amorphous ZrSiO4, reaction Zr-O + NH3 → Zr-NH2 + H-O of one molecule with one Zr-O bond, at one 1.93 Å bond picked for a low transition state and for a low product, with the attacked Zr bonded to 7 O, and the leaving O to 2 Zr at an angle of 116° to the bond, with the molecule beside it, before it reacts by r2SCAN+rVV10 (remark: a learned potential made the glass; other bonds change too) => Bader charge of the attacked Zr 2.62 e, Bader charge of the leaving O -1.18 e, Bader charge of the molecule's N -1.30 e, Bader charge of the transferred H 0.48 e